First-principles data

[r2SCAN] beta-hafnium oxide phosphate: net magnetization = 0.0 μ_B/atom
[r2SCAN] LaGdO2 (R-3m, rhombohedral): net magnetization = 0.0 μ_B/atom
[HSE06+D3] ordered CdTe0.25Se0.5S0.25 (I-42m, tetragonal): net magnetization = 0.0 μ_B/atom
[HSE06] Hg3BeSe4 (I-42m): net magnetization = 0.0 μ_B/atom
[r2SCAN] ErFeO3 orthoferrite (remark: 4f moments left out): net magnetization = 0.0 μ_B/atom
[r2SCAN] Co3Ir2 (C2/m): net magnetization = 1.4 μ_B/atom
[HSE06] K2ZrGe2O7 (C2/c, monoclinic): net magnetization = 0.0 μ_B/atom
[PBEsol] MgZr6Sn (P-6m2, hexagonal): net magnetization = 0.0 μ_B/atom
[r2SCAN] Mo3Ge (P4_2/nbc, tetragonal): net magnetization = 0.0 μ_B/atom
[r2SCAN] MnGa7Ta8F48 (P1, triclinic) (remark: the magnetic order is undecided): net magnetization = 0.1 μ_B/atom
[r2SCAN+rVV10] zinc azide (Zn(N3)2) (P2_1/c, monoclinic): net magnetization = 0.0 μ_B/atom
[HSE06] CeHf3O8 (P-1, triclinic): net magnetization = 0.0 μ_B/atom